First-principles data

Q: What does HSE06 give for a substitutional Mg impurity at the Sn site in Zn₂SnO₄ [P4₁22]?
A: The nearest-neighbor Mg-O distance (charge state -2) is 2.04 Å and the displacement of Mg from the lattice site in charge state -2 is 0.02 Å.